Simulation summary

V3Fe3B2C (P-62m); PBE; bulk modulus: 282 GPa
Na6Ni3Sn7O20 (Pm); r2SCAN+U (remark: the magnetic order is undecided); net moment: 0.06 μB per atom
RbMnPdBr5 (P21/m); r2SCAN+U+rVV10; largest atomic moment: 4.53 μB; magnetisation: 0.00 T; lead of parallel spins over the best other order: -10.3 meV per magnetic atom
CaCu3Si4O12 (Im-3); r2SCAN; energy of formation: -2.23 eV per atom
scandium niobium silicide (Sc3Nb2Si4) (P2_1/c); r2SCAN; density: 4.61 g/cm³; energy above competing phases: 38 meV/atom; cohesive energy: 5.67 eV/atom; states at Fermi level: 0.59 per eV per atom
Sr2InO3Br (P4/nmm); DD-r2SCANH with spin-orbit coupling; excess of the least direct gap over the band gap by DD-r2SCANH: 0.75 eV
intermetallic Mn2IrIn (P4/mmm); r2SCAN; density: 10.54 g/cm³; energy above competing phases: 76 meV/atom; cohesive energy: 4.25 eV/atom; states at Fermi level: 0.39 per eV per atom
ytterbium nickel aluminum oxide (Yb6Ni3Al7O24) (C2/c); r2SCAN+U (remark: the magnetic order is undecided); largest atomic moment: 1.03 μB; magnetisation: 0.03 T
cesium cadmium phosphide (CsCdP) (P-6m2); r2SCAN; density: 4.67 g/cm³; energy above competing phases: 11 meV/atom; cohesive energy: 2.17 eV/atom
KZn2Sb2 (P-3m1); r2SCAN; density: 4.84 g/cm³; energy above competing phases: 43 meV/atom; cohesive energy: 2.08 eV/atom; states at Fermi level: 0.39 per eV per atom
intermetallic LiPd2Sn6 (P4/mbm); r2SCAN; net moment: 0.00 μB per atom
beryllium chromium fluoride (Be2CrF6) (I4/m); r2SCAN+U; calculated least direct gap: 4.14 eV